Calculated properties

compound; space group; functional; calculated Eg (direct) [eV]
C16H11BrCl2O2; P-1; r2SCAN+rVV10; 2.23